Calculated properties

Q: What does G0W0@ωB97X-D3(BJ)//ωB97X-D3(BJ) give for gaseous Zr(GeH3)Cl3 (name: trichloro(germyl)zirconium) (remark: not checked against measurements)?
A: The IE of occupied level 1, numbered from the top with degenerate levels merged is 9.6 eV, the IE of occupied level 2, numbered from the top with degenerate levels merged is 12.0 eV, the IE of occupied level 3, numbered from the top with degenerate levels merged is 12.2 eV, the IE of occupied level 4, numbered from the top with degenerate levels merged is 12.6 eV, the IE of occupied level 5, numbered from the top with degenerate levels merged is 12.9 eV and the IE of occupied level 6, numbered from the top with degenerate levels merged is 13.5 eV.

Task: estimate the G0W0@ωB97X-D3(BJ)//ωB97X-D3(BJ) result for gaseous HfHF3 (name: trifluorohydridohafnium) (remark: not checked against measurements).
Answer: IE of occupied level 1, numbered from the top with degenerate levels merged 12.0 eV, IE of occupied level 2, numbered from the top with degenerate levels merged 15.4 eV, IE of occupied level 3, numbered from the top with degenerate levels merged 15.9 eV, IE of occupied level 4, numbered from the top with degenerate levels merged 16.5 eV and IE of occupied level 5, numbered from the top with degenerate levels merged 36.3 eV

Q: What does G0W0@ωB97X-D3(BJ)//ωB97X-D3(BJ) give for gaseous GaCl (name: gallium monochloride)?
A: The IE of occupied level 1, numbered from the top with degenerate levels merged is 9.9 eV.

Task: estimate the G0W0@ωB97X-D3(BJ)//ωB97X-D3(BJ) result for gaseous SiH2(tBu) (name: (tert-butyl)dihydridosilicon) (remark: not checked against measurements).
Answer: IE of occupied level 1, numbered from the top with degenerate levels merged 8.2 eV, IE of occupied level 2, numbered from the top with degenerate levels merged 10.3 eV, IE of occupied level 3, numbered from the top with degenerate levels merged 10.6 eV, IE of occupied level 4, numbered from the top with degenerate levels merged 11.9 eV, IE of occupied level 5, numbered from the top with degenerate levels merged 12.0 eV and IE of occupied level 6, numbered from the top with degenerate levels merged 12.1 eV

Task: estimate the G0W0@ωB97X-D3(BJ)//ωB97X-D3(BJ) result for gaseous Fe(CO)4(N2) (name: tetracarbonyl(dinitrogen)iron) (remark: not checked against measurements).
Answer: IE of occupied level 1, numbered from the top with degenerate levels merged 8.0 eV, IE of occupied level 2, numbered from the top with degenerate levels merged 9.4 eV, IE of occupied level 3, numbered from the top with degenerate levels merged 14.7 eV, IE of occupied level 4, numbered from the top with degenerate levels merged 15.5 eV, IE of occupied level 5, numbered from the top with degenerate levels merged 15.8 eV and IE of occupied level 6, numbered from the top with degenerate levels merged 16.5 eV

Q: What does G0W0@ωB97X-D3(BJ)//ωB97X-D3(BJ) give for gaseous RuMeCl2 (name: dichloro(methyl)ruthenium) (remark: not checked against measurements)?
A: The IE of occupied level 1, numbered from the top with degenerate levels merged is 9.5 eV, the IE of occupied level 2, numbered from the top with degenerate levels merged is 10.2 eV, the IE of occupied level 3, numbered from the top with degenerate levels merged is 10.6 eV, the IE of occupied level 4, numbered from the top with degenerate levels merged is 10.9 eV, the IE of occupied level 5, numbered from the top with degenerate levels merged is 11.5 eV and the IE of occupied level 6, numbered from the top with degenerate levels merged is 11.5 eV.

Q: What does G0W0@ωB97X-D3(BJ)//ωB97X-D3(BJ) give for gaseous Lu(OH)2 (name: dihydroxolutetium) (remark: not checked against measurements)?
A: The IE of occupied level 1, numbered from the top with degenerate levels merged is 6.2 eV, the IE of occupied level 2, numbered from the top with degenerate levels merged is 11.3 eV, the IE of occupied level 3, numbered from the top with degenerate levels merged is 11.5 eV, the IE of occupied level 4, numbered from the top with degenerate levels merged is 15.2 eV, the IE of occupied level 5, numbered from the top with degenerate levels merged is 15.4 eV and the IE of occupied level 6, numbered from the top with degenerate levels merged is 15.8 eV.

Q: What does G0W0@ωB97X-D3(BJ)//ωB97X-D3(BJ) give for gaseous IrH2 (name: iridium dihydride) (remark: not checked against measurements)?
A: The IE of occupied level 1, numbered from the top with degenerate levels merged is 8.6 eV, the IE of occupied level 2, numbered from the top with degenerate levels merged is 8.9 eV, the IE of occupied level 3, numbered from the top with degenerate levels merged is 9.2 eV, the IE of occupied level 4, numbered from the top with degenerate levels merged is 9.4 eV, the IE of occupied level 5, numbered from the top with degenerate levels merged is 12.4 eV and the IE of occupied level 6, numbered from the top with degenerate levels merged is 12.5 eV.

Task: estimate the G0W0@ωB97X-D3(BJ)//ωB97X-D3(BJ) result for gaseous In(OAc)3 (name: tris(acetato)indium).
Answer: IE of occupied level 1, numbered from the top with degenerate levels merged 10.8 eV

Q: What does G0W0@ωB97X-D3(BJ)//ωB97X-D3(BJ) give for gaseous Li(O2CH) (name: (formato)lithium)?
A: The IE of occupied level 1, numbered from the top with degenerate levels merged is 10.6 eV.

Q: What does G0W0@ωB97X-D3(BJ)//ωB97X-D3(BJ) give for gaseous Cr(CO)5(PH3) (name: pentacarbonyl(phosphine)chromium) (remark: not checked against measurements)?
A: The IE of occupied level 1, numbered from the top with degenerate levels merged is 7.8 eV, the IE of occupied level 2, numbered from the top with degenerate levels merged is 7.9 eV, the IE of occupied level 3, numbered from the top with degenerate levels merged is 11.6 eV, the IE of occupied level 4, numbered from the top with degenerate levels merged is 13.7 eV, the IE of occupied level 5, numbered from the top with degenerate levels merged is 14.0 eV and the IE of occupied level 6, numbered from the top with degenerate levels merged is 14.4 eV.

Q: What does G0W0@ωB97X-D3(BJ)//ωB97X-D3(BJ) give for gaseous W(CO)4(PF3) (name: tetracarbonyl(trifluorophosphine)tungsten) (remark: not checked against measurements)?
A: The IE of occupied level 1, numbered from the top with degenerate levels merged is 8.3 eV, the IE of occupied level 2, numbered from the top with degenerate levels merged is 8.5 eV, the IE of occupied level 3, numbered from the top with degenerate levels merged is 12.7 eV, the IE of occupied level 4, numbered from the top with degenerate levels merged is 14.2 eV, the IE of occupied level 5, numbered from the top with degenerate levels merged is 14.7 eV and the IE of occupied level 6, numbered from the top with degenerate levels merged is 15.0 eV.

Task: estimate the G0W0@ωB97X-D3(BJ)//ωB97X-D3(BJ) result for gaseous CHI (name: iodomethylene) (remark: a ground state's spin is unsure).
Answer: IE of occupied level 1, numbered from the top with degenerate levels merged 9.2 eV, IE of occupied level 2, numbered from the top with degenerate levels merged 11.3 eV, IE of occupied level 3, numbered from the top with degenerate levels merged 11.3 eV, IE of occupied level 4, numbered from the top with degenerate levels merged 13.9 eV and IE of occupied level 5, numbered from the top with degenerate levels merged 19.7 eV

Q: What does G0W0@ωB97X-D3(BJ)//ωB97X-D3(BJ) give for gaseous ZnH(SiMe3) (name: hydrido(trimethylsilyl)zinc)?
A: The IE of occupied level 1, numbered from the top with degenerate levels merged is 8.7 eV.

Task: estimate the G0W0@ωB97X-D3(BJ)//ωB97X-D3(BJ) result for gaseous NbF (name: niobium monofluoride) (remark: not checked against measurements).
Answer: IE of occupied level 1, numbered from the top with degenerate levels merged 7.4 eV, IE of occupied level 2, numbered from the top with degenerate levels merged 7.4 eV, IE of occupied level 3, numbered from the top with degenerate levels merged 7.9 eV, IE of occupied level 4, numbered from the top with degenerate levels merged 14.1 eV, IE of occupied level 5, numbered from the top with degenerate levels merged 14.5 eV and IE of occupied level 6, numbered from the top with degenerate levels merged 14.7 eV

Task: estimate the G0W0@ωB97X-D3(BJ)//ωB97X-D3(BJ) result for gaseous Mn(NH2)(CO)3 (name: amidotricarbonylmanganese) (remark: not checked against measurements).
Answer: IE of occupied level 1, numbered from the top with degenerate levels merged 8.3 eV, IE of occupied level 2, numbered from the top with degenerate levels merged 8.7 eV, IE of occupied level 3, numbered from the top with degenerate levels merged 8.7 eV, IE of occupied level 4, numbered from the top with degenerate levels merged 9.7 eV, IE of occupied level 5, numbered from the top with degenerate levels merged 13.1 eV and IE of occupied level 6, numbered from the top with degenerate levels merged 14.6 eV

Task: estimate the G0W0@ωB97X-D3(BJ)//ωB97X-D3(BJ) result for gaseous NClBr (name: bromochloronitrogen) (remark: not checked against measurements).
Answer: IE of occupied level 1, numbered from the top with degenerate levels merged 10.2 eV, IE of occupied level 2, numbered from the top with degenerate levels merged 10.9 eV, IE of occupied level 3, numbered from the top with degenerate levels merged 11.2 eV, IE of occupied level 4, numbered from the top with degenerate levels merged 11.5 eV, IE of occupied level 5, numbered from the top with degenerate levels merged 11.6 eV and IE of occupied level 6, numbered from the top with degenerate levels merged 11.6 eV

Task: estimate the G0W0@ωB97X-D3(BJ)//ωB97X-D3(BJ) result for gaseous TeH(OtBu) (name: (tert-butoxo)hydridotellurium).
Answer: IE of occupied level 1, numbered from the top with degenerate levels merged 8.2 eV

Q: What does G0W0@ωB97X-D3(BJ)//ωB97X-D3(BJ) give for gaseous YCl3(NH3) (name: amminetrichloroyttrium) (remark: not checked against measurements)?
A: The IE of occupied level 1, numbered from the top with degenerate levels merged is 11.1 eV, the IE of occupied level 2, numbered from the top with degenerate levels merged is 11.5 eV, the IE of occupied level 3, numbered from the top with degenerate levels merged is 12.0 eV, the IE of occupied level 4, numbered from the top with degenerate levels merged is 12.4 eV, the IE of occupied level 5, numbered from the top with degenerate levels merged is 14.4 eV and the IE of occupied level 6, numbered from the top with degenerate levels merged is 19.2 eV.

Task: estimate the G0W0@ωB97X-D3(BJ)//ωB97X-D3(BJ) result for gaseous MoOF (name: fluorooxomolybdenum) (remark: not checked against measurements).
Answer: IE of occupied level 1, numbered from the top with degenerate levels merged 8.6 eV, IE of occupied level 2, numbered from the top with degenerate levels merged 10.3 eV, IE of occupied level 3, numbered from the top with degenerate levels merged 12.8 eV, IE of occupied level 4, numbered from the top with degenerate levels merged 13.3 eV, IE of occupied level 5, numbered from the top with degenerate levels merged 13.5 eV and IE of occupied level 6, numbered from the top with degenerate levels merged 15.0 eV

Task: estimate the G0W0@ωB97X-D3(BJ)//ωB97X-D3(BJ) result for gaseous InMe(NiPr2) (name: (diisopropylamido)(methyl)indium) (remark: not checked against measurements).
Answer: IE of occupied level 1, numbered from the top with degenerate levels merged 6.9 eV, IE of occupied level 2, numbered from the top with degenerate levels merged 7.6 eV, IE of occupied level 3, numbered from the top with degenerate levels merged 9.4 eV, IE of occupied level 4, numbered from the top with degenerate levels merged 9.9 eV, IE of occupied level 5, numbered from the top with degenerate levels merged 11.4 eV and IE of occupied level 6, numbered from the top with degenerate levels merged 11.8 eV

Q: What does G0W0@ωB97X-D3(BJ)//ωB97X-D3(BJ) give for gaseous GeH3(hmds) (name: (bis(trimethylsilyl)amino)germane)?
A: The IE of occupied level 1, numbered from the top with degenerate levels merged is 9.0 eV, the IE of occupied level 2, numbered from the top with degenerate levels merged is 10.6 eV, the IE of occupied level 3, numbered from the top with degenerate levels merged is 10.8 eV, the IE of occupied level 4, numbered from the top with degenerate levels merged is 11.4 eV, the IE of occupied level 5, numbered from the top with degenerate levels merged is 11.6 eV and the IE of occupied level 6, numbered from the top with degenerate levels merged is 12.3 eV.

Q: What does G0W0@ωB97X-D3(BJ)//ωB97X-D3(BJ) give for gaseous SbCl4 (name: antimony tetrachloride) (remark: not checked against measurements)?
A: The IE of occupied level 1, numbered from the top with degenerate levels merged is 9.5 eV, the IE of occupied level 2, numbered from the top with degenerate levels merged is 12.0 eV, the IE of occupied level 3, numbered from the top with degenerate levels merged is 12.2 eV, the IE of occupied level 4, numbered from the top with degenerate levels merged is 12.4 eV, the IE of occupied level 5, numbered from the top with degenerate levels merged is 12.8 eV and the IE of occupied level 6, numbered from the top with degenerate levels merged is 13.0 eV.

Q: What does G0W0@ωB97X-D3(BJ)//ωB97X-D3(BJ) give for gaseous RhCp(cod) (name: (1,5-cyclooctadiene)(cyclopentadienyl)rhodium) (remark: not checked against measurements)?
A: The IE of occupied level 1, numbered from the top with degenerate levels merged is 7.0 eV, the IE of occupied level 2, numbered from the top with degenerate levels merged is 7.7 eV, the IE of occupied level 3, numbered from the top with degenerate levels merged is 8.3 eV, the IE of occupied level 4, numbered from the top with degenerate levels merged is 8.6 eV, the IE of occupied level 5, numbered from the top with degenerate levels merged is 8.6 eV and the IE of occupied level 6, numbered from the top with degenerate levels merged is 9.4 eV.

Task: estimate the G0W0@ωB97X-D3(BJ)//ωB97X-D3(BJ) result for gaseous SbCl2 (name: antimony dichloride) (remark: not checked against measurements).
Answer: IE of occupied level 1, numbered from the top with degenerate levels merged 8.5 eV, IE of occupied level 2, numbered from the top with degenerate levels merged 11.1 eV, IE of occupied level 3, numbered from the top with degenerate levels merged 11.5 eV, IE of occupied level 4, numbered from the top with degenerate levels merged 11.7 eV, IE of occupied level 5, numbered from the top with degenerate levels merged 12.1 eV and IE of occupied level 6, numbered from the top with degenerate levels merged 12.3 eV

Task: estimate the G0W0@ωB97X-D3(BJ)//ωB97X-D3(BJ) result for gaseous Ga(CH2tBu)Cl2 (name: dichloro(neopentyl)gallium).
Answer: IE of occupied level 1, numbered from the top with degenerate levels merged 10.6 eV

Q: What does G0W0@ωB97X-D3(BJ)//ωB97X-D3(BJ) give for gaseous RuMeCl3 (name: trichloro(methyl)ruthenium) (remark: not checked against measurements; a ground state's spin is unsure)?
A: The IE of occupied level 1, numbered from the top with degenerate levels merged is 9.5 eV, the IE of occupied level 2, numbered from the top with degenerate levels merged is 11.6 eV, the IE of occupied level 3, numbered from the top with degenerate levels merged is 11.9 eV, the IE of occupied level 4, numbered from the top with degenerate levels merged is 12.1 eV, the IE of occupied level 5, numbered from the top with degenerate levels merged is 12.7 eV and the IE of occupied level 6, numbered from the top with degenerate levels merged is 13.1 eV.

Task: estimate the G0W0@ωB97X-D3(BJ)//ωB97X-D3(BJ) result for gaseous Cu(C2H4) (name: (ethylene)copper) (remark: not checked against measurements).
Answer: IE of occupied level 1, numbered from the top with degenerate levels merged 6.1 eV, IE of occupied level 2, numbered from the top with degenerate levels merged 8.8 eV, IE of occupied level 3, numbered from the top with degenerate levels merged 9.1 eV, IE of occupied level 4, numbered from the top with degenerate levels merged 9.2 eV, IE of occupied level 5, numbered from the top with degenerate levels merged 11.7 eV and IE of occupied level 6, numbered from the top with degenerate levels merged 12.0 eV

Task: estimate the G0W0@ωB97X-D3(BJ)//ωB97X-D3(BJ) result for gaseous AsH2(vinyl) (name: vinylarsine).
Answer: IE of occupied level 1, numbered from the top with degenerate levels merged 9.8 eV, IE of occupied level 2, numbered from the top with degenerate levels merged 10.4 eV, IE of occupied level 3, numbered from the top with degenerate levels merged 12.0 eV, IE of occupied level 4, numbered from the top with degenerate levels merged 13.1 eV, IE of occupied level 5, numbered from the top with degenerate levels merged 14.4 eV and IE of occupied level 6, numbered from the top with degenerate levels merged 16.1 eV

Q: What does G0W0@ωB97X-D3(BJ)//ωB97X-D3(BJ) give for gaseous CF3OO (name: trifluoromethylperoxyl radical) (remark: not checked against measurements)?
A: The IE of occupied level 1, numbered from the top with degenerate levels merged is 12.3 eV, the IE of occupied level 2, numbered from the top with degenerate levels merged is 12.9 eV, the IE of occupied level 3, numbered from the top with degenerate levels merged is 15.7 eV, the IE of occupied level 4, numbered from the top with degenerate levels merged is 16.7 eV, the IE of occupied level 5, numbered from the top with degenerate levels merged is 16.9 eV and the IE of occupied level 6, numbered from the top with degenerate levels merged is 17.3 eV.

Task: estimate the G0W0@ωB97X-D3(BJ)//ωB97X-D3(BJ) result for gaseous InMe(dmp) (name: (3-dimethylaminopropyl)(methyl)indium) (remark: not checked against measurements).
Answer: IE of occupied level 1, numbered from the top with degenerate levels merged 6.0 eV, IE of occupied level 2, numbered from the top with degenerate levels merged 8.1 eV, IE of occupied level 3, numbered from the top with degenerate levels merged 8.5 eV, IE of occupied level 4, numbered from the top with degenerate levels merged 9.4 eV, IE of occupied level 5, numbered from the top with degenerate levels merged 9.6 eV and IE of occupied level 6, numbered from the top with degenerate levels merged 11.5 eV

Q: What does G0W0@ωB97X-D3(BJ)//ωB97X-D3(BJ) give for gaseous Zr(O)H (name: hydridooxozirconium) (remark: not checked against measurements)?
A: The IE of occupied level 1, numbered from the top with degenerate levels merged is 7.0 eV, the IE of occupied level 2, numbered from the top with degenerate levels merged is 10.2 eV, the IE of occupied level 3, numbered from the top with degenerate levels merged is 11.4 eV, the IE of occupied level 4, numbered from the top with degenerate levels merged is 11.6 eV, the IE of occupied level 5, numbered from the top with degenerate levels merged is 25.8 eV and the IE of occupied level 6, numbered from the top with degenerate levels merged is 36.9 eV.